Calculated properties

| Compound | Space group | System | Theory | Remark | Shortest Cl-Pd distance [Å] | Distance of Cl from the nearest ideal Pd site [Å] | Length of Cl's hop [Å] |
|---|---|---|---|---|---|---|---|
| palladium | Fm$\bar{3}$m | Cl$_\text{i}$ diffusion, highest saddle point along the three-dimensional migration path, Cl with 7 Pd in its first coordination shell | r²SCAN | run without spin, though r2SCAN would give the crystal moments | 2.14 | 1.60 | 1.68 |